Computed values

At the r²SCAN+rVV10 level, dimer-phase Cs3I9Sb2 shows a ΔEf of -1.04 eV/atom.